Task: estimate the HSE result for the trigonal lithium hexafluorozirconate (10-11) surface (thickness t = 12.6 Å).
Answer: ionization potential 11.4 eV

Task: estimate the WC result for the tetragonal CoGa2 (100) surface (I4/mmm, No. 139) (thickness t = 7.9 Å).
Answer: electron work function 4.4 eV

Q: What does r²SCAN give for a neutral B vacancy defect (8-fold site) in orthorhombic Ti3AlB4 (Pmmm, No. 47) (supercell of 32 atoms)?
A: The mean radial shift ⟨Δr⟩ of the defect's first neighbours (negative if inward) is 0.055 Å and the maximum host-atom displacement is 0.057 Å.

Q: What does WC give for trigonal Li2TeF6 (P312, No. 149)?
A: The elastic stiffness c33 is 45.16 GPa, the elastic stiffness c44 is 16.20 GPa, the ν (Hill average) is 0.299, the longitudinal wave velocity of the polycrystalline aggregate is 3.836 km s⁻¹, the polycrystalline transverse sound velocity is 2.054 km s⁻¹ and the θD from the mean sound velocity is 295.3 K.

Q: What does r²SCAN give for SrLa2Cu4Ag2 (Amm2)?
A: The average nearest-neighbor distance around Ag (CN = 3) is 2.619 Å.

Q: What does r²SCAN give for a neutral C interstitial in Mg3RhAg (Cmcm) (30-atom cell)?
A: The near-Fermi-level density of states (DOS, window half-width ≈ 0.4 eV) is 0.374 states/eV per atom.

Task: estimate the GGA-PBEsol result for the orthorhombic Al3As2Sb (100) surface (Pmn21, No. 31) (thickness t = 12.4 Å).
Answer: calculated electronic band gap 0.8 eV

Task: estimate the rVV10 result for monoclinic BaSrTl4S4 (P2/m, No. 10).
Answer: formation enthalpy -1.2 eV atom⁻¹

Q: What does GGA-PBEsol give for a Zr-on-Sr substitution in cubic SrPd4Ag (F-43m, No. 216) (1 in every 4 substituted)?
A: The near-Fermi-level density of states (DOS, window half-width ≈ 0.4 eV) is 0.638 states/eV per atom.

Q: What does HSE give for the tetragonal TaW2Mo4 (110) surface (I4mm, No. 107) (thickness t = 6.7 Å)?
A: The electron work function is 4.8 eV.

Q: What does GGA-PBEsol give for the (110) surface of SrAg3Ga2 (C2/m) (4.1 Å film)?
A: The surface energy σ is 0.9 J m-2.

Q: What does HSE give for a Rh-on-Ge substitution in half-Heusler TiPtGe (F-43m, No. 216) (1 in every 8 substituted) (remark: doubtful: the moment doesn't fit the electron count, so bands are partly filled on this k-mesh)?
A: The calculated widest band gap in the vicinity of the Fermi level is 0.317 eV, the calculated highest occupied to lowest unoccupied eigenvalue gap is 0.000 eV, the net spin magnetisation per cell is 0.750 Bohr magnetons and the maximum local spin moment is 0.857 Bohr magnetons.

Q: What does r²SCAN+D3(BJ) give for orthorhombic TaMo2ReSe8 (Pmm2, No. 25) (remark: doubtful: the cells may be in different spin or electronic states, so their differences needn't come from the stated change)?
A: The bulk modulus is 51 GPa.

Task: estimate the GGA-PBEsol result for a P-on-Se substitution in chalcopyrite silver aluminum selenide (1 in every 16 substituted).
Answer: substitutional energy 1.5 eV

Task: estimate the GGA-PBEsol result for a Ti-on-Y substitution in rhombohedral Y3MoO6 (R-3, No. 148) (Ti doping level: 16.7%) (remark: doubtful: this method may have relaxed the cell to another structure than the given one).
Answer: net spin magnetisation per cell 5 Bohr magnetons and maximum local spin moment 1.690 Bohr magnetons

Q: What does PET-OMAD-S (machine-learned potential) give for a Sn-on-Sb substitution (site 3 of 3) in tetragonal Sr2Pd3CuSb4 (P-4m2, No. 115) (1 in every 16 substituted)?
A: The substitutional energy is 0.3 eV.

Task: estimate the r²SCAN result for the (11-20) surface of ScNbN2 (P63/mmc) (6.1 Å film).
Answer: electron work function 3.2 eV

Task: estimate the HSE result for a neutral Si vacancy defect (4-fold site) in tetragonal Sr2Pt4NiSi3 (P-4m2, No. 115) (supercell of 30 atoms).
Answer: near-Fermi-level density of states (DOS, window half-width ≈ 0.4 eV) 0.432 states/eV per atom

Task: estimate the GGA-PBEsol result for orthorhombic Au3In2Bi (Cmcm, No. 63).
Answer: bulk modulus 86 GPa

Q: What does EAM (force field) give for tetragonal WPt4Cu3 (I4/mmm, No. 139) (remark: without LO-TO splitting)?
A: The highest optical phonon frequency at Γ is 216 cm-1.

Q: What does HISS give for the RhPdO2 delafossite (10-10) surface (thickness t = 3.5 Å)?
A: The near-Fermi-level density of states (DOS, window half-width ≈ 0.2 eV) is 0.533 states/eV per atom.

Q: What does GGA-PBEsol give for the orthorhombic CaZn2Sb2 (110) surface (Amm2, No. 38) (thickness t = 12.2 Å)?
A: The average distance from each atom to its closest neighbor is 2.702 Å, the geometric slab thickness excluding atomic radii is 11.47 Å and the minimum atomic pair distance r_min is 2.520 Å.

Q: What does DFT-LDA give for the monoclinic Mg8In3 (001) surface (C2/m, No. 12) (thickness t = 11.1 Å)?
A: The electron work function is 3.1 eV.

Task: estimate the DFT-LDA result for a (110) film of ZrTaRu (about 11 Å thick, with Rh for the outermost Ru).
Answer: electron work function 3.8 eV

Task: estimate the GGA-PBEsol result for the tetragonal Y2Au2Bi (100) surface (P4/mbm, No. 127) (thickness t = 11.8 Å).
Answer: calculated electronic band gap 0.0 eV

Task: estimate the HSE result for the cubic Pd2P (111) surface (Fm-3m, No. 225) (thickness t = 19.6 Å).
Answer: calculated electronic band gap 0.0 eV

Task: estimate the r²SCAN+rVV10 result for orthorhombic Y6Rh5Ga (Immm, No. 71).
Answer: calculated electronic band gap 0.0 eV

Q: What does HSE give for a neutral Ni-on-Zn antisite in Zr3Ir2NiZn2Ga (Cm) (27-atom cell)?
A: The near-Fermi-level density of states (DOS, window half-width ≈ 0.4 eV) is 0.531 states/eV per atom.

Task: estimate the HSE result for trigonal Ba6Mg6As5PH6 (P31m, No. 157).
Answer: V/N 22 Å³/atom

Task: estimate the GGA-PBEsol result for a neutral Zr vacancy defect (12-fold site) in orthorhombic Zr3Co4Ge2Si2 (Immm, No. 71) (supercell of 33 atoms).
Answer: near-Fermi-level density of states (DOS, window half-width ≈ 0.4 eV) 0.790 states/eV per atom

Q: What does r²SCAN give for Mn substituting for Nb in CrTa2NbC4 (R3m) (1 in 4)?
A: The a is 3.129 Å, the cell length c is 30.01 Å, the average nearest-neighbor distance at the 6-coordinate dopant site is 2.188 Å and the relative variation of the volume per atom is -0.596 %.

Q: What does vdW-DF2 give for a B-on-P substitution (9-fold site) in hexagonal Mn3Ru3ZnP4 (P-6m2, No. 187) (1 in every 12 substituted)?
A: The near-Fermi-level density of states (DOS, window half-width ≈ 0.4 eV) is 0.714 states/eV per atom, the spin polarisation in the vicinity of the Fermi level is -14.69 %, the net spin magnetisation per cell is 22.13 Bohr magnetons and the maximum local spin moment is 2.506 Bohr magnetons.